With PET-MAD-S 1.6+D3(BJ) (machine-learned potential), we obtain for BeCu₂SiS₃Se (Cm) a cell volume per atom of 17 Å3/atom.
Calculations on Hg₂Zn₃PbS₅Se (Cm) with PET-MAD-S 1.6 (machine-learned potential) yield a cell volume per atom of 24 Å3/atom.